First-principles data

Q: What does r2SCAN on r2SCAN+rVV10 geometries give for a surface O atom (bonded to Si, and to C of the adsorbate; 2.1 Å below the adsorbate-free surface's top heavy atom) beside reacted acetone (inserted into a surface Si-O bond) on a-SiO₂ with OH coverage of 4.1 nm⁻² (adsorbed at an areal density of 0.69/nm²) (remark: one small patch, and a learned potential made the glass; the surface is metastable, as it has a lower form; other products may be lower)?
A: The atoms-in-molecules (AIM) charge on O in the ground state is -1.41 e and the Q_Bader of O (final state, incl. core-hole charge) is -0.80 e.